Calculations on v(Cd)⁰ (site 6 of 6) in Cd6TeS3Se2 (space group Cm) (36-atom supercell) with DFT-r2SCAN yield an average outward movement of the atoms coordinating the defect site of -0.066 angstrom and a maximum host-atom displacement Δr_max of 0.175 angstrom.